{"formula": "diamond(100)-2×1, clean, symmetric-dimer model", "case": "Cl atom (bonded to C of the surface) of reacted BCl3 (split into BCl2 (on C) and Cl (on C)), θ = 0.99 nm⁻²", "xc": "r2SCAN+rVV10", "remark": "other products may be lower", "length of the Cl-C bond to the substrate [Å]": 1.79, "height relative to the topmost heavy atom of the surface before adsorption [Å]": 1.8}